Calculated properties

Calculations on the gas-phase dissociative electron attachment e⁻ + SbClBr2 → SbClBr + Br⁻ with r2SCAN-D4//ωB97X-D3(BJ) (remark: not checked against measurements) yield a thermochemical threshold at 0 K of -0.50 eV. With PBE0-D3(BJ)//ωB97X-D3(BJ), we obtain for the NbF2Cl2⁻ + Cl dissociation channel of electron attachment to an isolated NbF2Cl3 molecule (remark: not checked against measurements; a ground state's spin is unsure) a thermochemical threshold at 0 K of 1.32 eV. Calculations on the gas-phase ion-pair formation e⁻ + TiCp(OH) → TiCp⁺ + OH⁻ + e⁻ with CCSD(T)//ωB97X-D3(BJ) (remark: not checked against measurements) yield a thermochemical threshold at 0 K of 9.42 eV. With r2SCAN-D4//ωB97X-D3(BJ), we obtain for the gas-phase dissociative electron attachment e⁻ + WFCl5 → WFCl4⁻ + Cl (remark: not checked against measurements) a thermochemical threshold at 0 K of -0.35 eV. With r2SCAN-D4//ωB97X-D3(BJ), we obtain for the gas-phase dissociative ionization e⁻ + CS → C + S⁺ + 2 e⁻ (remark: not checked against measurements) a thermochemical threshold at 0 K of 17.59 eV. With B2GP-PLYP-D3(BJ)//ωB97X-D3(BJ), we obtain for the Al(NCO)⁻ + H dissociation channel of electron attachment to an isolated AlH(NCO) molecule (remark: not checked against measurements) a thermochemical threshold at 0 K of 1.35 eV. Calculations on the gas-phase dissociative electron attachment e⁻ + ScCl2(NHMe) → ScCl2⁻ + NHMe with PBE0-D3(BJ)//ωB97X-D3(BJ) (remark: not checked against measurements) yield a thermochemical threshold at 0 K of 2.59 eV. Calculations on the gas-phase dissociative electron attachment e⁻ + ZrClBr2 → ZrClBr⁻ + Br with B2GP-PLYP-D3(BJ)//ωB97X-D3(BJ) (remark: not checked against measurements; a ground state's spin is unsure) yield a thermochemical threshold at 0 K of 3.15 eV. With ωB97M-V//ωB97X-D3(BJ), we obtain for the gas-phase dissociative ionization e⁻ + BH(NHMe)2 → BH(NHMe) + NHMe⁺ (rearranged) + 2 e⁻ (remark: not checked against measurements) a thermochemical threshold at 0 K of 11.24 eV. With ωB97M-V//ωB97X-D3(BJ), we obtain for the gas-phase dissociative electron attachment e⁻ + Sn(CH2SiMe3)Cl3 → Sn(CH2SiMe3)Cl2⁻ + Cl (remark: not checked against measurements) a thermochemical threshold at 0 K of 0.59 eV. With PBE0-D3(BJ)//ωB97X-D3(BJ), we obtain for the ionizing electron–SnCl3(NiPr2) collision yielding a SnCl2(NiPr2) cation made of loosely bound fragments, neutral Cl and 2 free electrons in the gas phase (remark: not checked against measurements) a thermochemical threshold at 0 K of 8.93 eV. With r2SCAN-D4//ωB97X-D3(BJ), we obtain for the fragmentation of an isolated TeO2(OH) molecule into TeO2⁻ and OH upon electron attachment (remark: not checked against measurements) a thermochemical threshold at 0 K of -0.65 eV.